First-principles data

1. ordered SnSi₂.₅Ge₀.₅C₃ in R3m, point defect N_C (site 4 of 6), 1 out of 18: r2SCAN+SOC (remark: doubtful: it includes the strain energy of another functional's geometry) ΔE_sub 0.4 eV
2. Sc2Zr2O7 in C2/m: optB88-vdW cell volume per atom 15 Å3/atom